Calculated properties

1. copper cadmium gallium telluride (CuCd$_2$GaTe$_4$) (space group I-42m), Cd-site Al, 1/8 substitution: PET-MAD-S 1.6 (machine-learned potential) substitution energy E$_{sub}$ 0.22 eV